Simulation summary

* AlMe2Cl adsorbed on Ir(111), with a quarter layer of O in fcc hollows (2×2), molecular adsorption, coverage 0.98 nm⁻²: r2SCAN+rVV10 (remark: at best metastable, as a reacted form is lower in r2SCAN+rVV10) slab deformation energy 0.23 eV, distortion energy of the adsorbate, E_dist,ads 0.72 eV, interaction energy of adsorbate and substrate frozen in their adsorbed geometries -3.12 eV, non-local van der Waals contribution to the adsorption energy -0.52 eV
* fluorinated m-HfO2(-111) (18.3 F/nm²) with adsorbed NH2, molecular adsorption, coverage 0.76 nm⁻²: r2SCAN+rVV10 (remark: the surface is metastable, as it has a lower form; a bond of the surface opens) slab deformation energy 0.48 eV, distortion energy of the adsorbate, E_dist,ads 0.03 eV, interaction energy of adsorbate and substrate frozen in their adsorbed geometries -1.69 eV, non-local van der Waals contribution to the adsorption energy -0.16 eV, ZPE change on adsorption 0.14 eV, top harmonic vibrational wavenumber of the adsorbate 3532 cm⁻¹
* Ru(EtCp)2 adsorbed on Co(0001), with a full layer of H in fcc hollows, molecular adsorption, coverage 1.19 nm⁻²: r2SCAN+rVV10 (remark: a dense layer's value rather than a lone molecule's) slab deformation energy 0.00 eV, distortion energy of the adsorbate, E_dist,ads 0.01 eV, interaction energy of adsorbate and substrate frozen in their adsorbed geometries -0.83 eV, non-local van der Waals contribution to the adsorption energy -0.76 eV
* SF6 on unpassivated, bare Mo(110), molecular adsorption, coverage 0.89 nm⁻²: r2SCAN+rVV10 (remark: at best metastable, as a reacted form is lower in r2SCAN+rVV10) slab deformation energy 0.00 eV, distortion energy of the adsorbate, E_dist,ads 0.00 eV, interaction energy of adsorbate and substrate frozen in their adsorbed geometries -0.28 eV, non-local van der Waals contribution to the adsorption energy -0.23 eV
* O3 adsorbed on fluorinated anatase TiO2(101), with 5.2 terminal F and 5.2 bridging F per nm², coverage 0.86 per nm², intact: r2SCAN+rVV10 slab deformation energy 0.01 eV, distortion energy of the adsorbate, E_dist,ads 0.00 eV, interaction energy of adsorbate and substrate frozen in their adsorbed geometries -0.25 eV, non-local van der Waals contribution to the adsorption energy -0.14 eV, ZPE change on adsorption 0.02 eV, top harmonic vibrational wavenumber of the adsorbate 1242 cm⁻¹
* EtNH2 adsorbed on bare Rh(111), molecular adsorption, coverage 1.01 nm⁻²: r2SCAN+rVV10 slab deformation energy 0.07 eV, distortion energy of the adsorbate, E_dist,ads 0.05 eV, interaction energy of adsorbate and substrate frozen in their adsorbed geometries -1.70 eV, non-local van der Waals contribution to the adsorption energy -0.38 eV
* ZrCl4 adsorbed on Si(111), with one H on each top Si atom, coverage 0.87 per nm², intact: r2SCAN+rVV10 slab deformation energy 0.01 eV, distortion energy of the adsorbate, E_dist,ads 0.05 eV, interaction energy of adsorbate and substrate frozen in their adsorbed geometries -0.42 eV, non-local van der Waals contribution to the adsorption energy -0.29 eV, ZPE change on adsorption 0.01 eV, top harmonic vibrational wavenumber of the adsorbate 415 cm⁻¹
* SiMe4 adsorbed on bare β-Ga2O3(010), coverage 0.73 per nm², intact: r2SCAN+rVV10 (remark: the surface is metastable, as it has a lower form) slab deformation energy 0.14 eV, distortion energy of the adsorbate, E_dist,ads 0.23 eV, interaction energy of adsorbate and substrate frozen in their adsorbed geometries -1.27 eV, non-local van der Waals contribution to the adsorption energy -0.39 eV